First-principles data

r2SCAN predicts that Al₃Ru [Pm3̄m] has an incompressibility of 160 GPa.

PBEsol predicts that NaCaN4 [I41/amd] has an incompressibility of 60 GPa.

r2SCAN+rVV10 predicts that PdS₄Sn [R3̄m] has an incompressibility of 42 GPa.

r2SCAN gives ordered Zr₀.₂Ti₀.₈C [R3̄m] an incompressibility of 253 GPa.

r2SCAN+rVV10 gives AlGa₂HfIr₂Ru₂ [R3m] an incompressibility of 240 GPa.

r2SCAN gives MgZn4S5 [P3m1] an incompressibility of 74 GPa.

r2SCAN+rVV10 predicts that Al₄As₂S₃ [P1] has an incompressibility of 49 GPa.

r2SCAN gives Mn₂Np [Fd3̄m] an incompressibility of 67 GPa.

r2SCAN predicts that CsTe₃TlZr [P2₁/c] has an incompressibility of 14 GPa.

r2SCAN gives Ag₂O₃Si [P2₁/c] an incompressibility of 78 GPa.

r2SCAN predicts that Cu₄Se₂TeTl [P4/mmm] has an incompressibility of 50 GPa.

r2SCAN gives B₂BaRh₂ [I4/mmm] an incompressibility of 98 GPa.

r2SCAN predicts that ordered Sc₀.₁₂₅Ga₀.₈₇₅N [Cm] has an incompressibility of 187 GPa.

r2SCAN gives MnF2 [Pa-3] an incompressibility of 106 GPa. When MnF2 (rutile, P42/mnm) is measured, the bulk modulus is 89.81 GPa (298 K, adiabatic, Hill average from single-crystal elastic constants, ultrasonic pulse).

r2SCAN predicts that Co₃OV₃ [Fd3̄m] has an incompressibility of 232 GPa.

r2SCAN gives CaHMnP [P4/nmm] an incompressibility of 55 GPa.